We ran rev-vdW-DF2+U on Mg2Y [Fd-3m] (remark: without LO-TO splitting) and found that its top zone-centre optical mode is 340 cm-1. We ran CHGNet 0.3.0 (machine-learned potential) on Co4AlIn2Ge [Pmmm] (remark: without LO-TO splitting) and found that its top zone-centre optical mode is 262 cm-1. When CdHg5Te6 [P3m1] (-0.8% uniaxial strain along [0001]) is calculated with Stillinger-Weber (force field) (remark: without LO-TO splitting), the top zone-centre optical mode is 199 cm-1. When Cs2TiF4Cl2 [C2/m] (at 2 GPa) is calculated with HISS (remark: without LO-TO splitting), the top zone-centre optical mode is 605 cm-1. We ran PET-OMAD-S+D3(BJ) (machine-learned potential) on MgCu2In2S5 [Cm] (remark: without LO-TO splitting) and found that its top zone-centre optical mode is 394 cm-1. When YTiF6 [Fm-3m] is calculated with DFT-LDA (remark: without LO-TO splitting), the top zone-centre optical mode is 642 cm-1. When Ca2In3GaTe8 [Pm] (+1.2% biaxial strain in the (010) plane) is calculated with DFT (r2SCAN) (remark: without LO-TO splitting), the top zone-centre optical mode is 212 cm-1. When In4Ga2P3As3 [P3m1] (at 2 GPa) is calculated with DFT (PBEsol) (remark: without LO-TO splitting), the top zone-centre optical mode is 369 cm-1.